β-Si3N4, Rh-on-Si substitution, charge +1
functional: DFT (r2SCAN)
Bader charge of Si (mean over 2 atoms 3.2 Å from the defect's centre): 3.08 e
Bader charge of N (mean over 2 atoms 3.3 Å from the defect's centre): -2.31 e
Bader charge of N (mean over 2 atoms 4.0 Å from the defect's centre): -2.30 e

quartz (SiO2) (P3221, #154), N-on-O substitution next to a S-on-O substitution, charge +1
functional: DFT (r2SCAN)
Bader charge of Si (mean over 2 atoms 1.9 Å from the defect's centre): 3.19 e
Bader charge of O (one atom 2.6 Å from the defect's centre): -1.61 e
Bader charge of O (one atom 2.7 Å from the defect's centre): -1.59 e
Bader charge of O (one atom 2.8 Å from the defect's centre): -1.61 e
Bader charge of Si (one atom 2.8 Å from the defect's centre): 3.13 e
Bader charge of O (mean over 2 atoms 3.0 Å from the defect's centre): -1.61 e

H–Si(100)(2×1) with one Si–H bond per dimer atom, surface Si atom (bonded to 3 Si, and to F of the adsorbate; 1.3 Å below the adsorbate-free surface's top heavy atom) beside reacted ClF3 (split into Cl (on Si) and 3 × F (on Si)), coverage 0.85 per nm²
functional: r2SCAN on r2SCAN+rVV10 geometries
remark: other products may be lower
Bader charge of Si (ground state): 0.68 e
Bader charge of Si (with the core hole, counting its charge): -0.36 e

Ge(100)-(2×1), with one SH and one H on each dimer, and every SH on the same side of the row, Si atom (in C3H9Si; bonded to 3 C, and to S of the surface) of the adsorbed product of the step S-H* + SiMe3(NMe2) → S-SiMe3* + HNMe2, coverage 0.78 per nm²
functional: r2SCAN on r2SCAN+rVV10 geometries
remark: the product may have lower forms
Bader charge of Si (ground state): 2.75 e
Bader charge of Si (with the core hole, counting its charge): 1.68 e
adsorbate's gain of Bader electrons with the core hole (which overstates the charge transfer): 0.65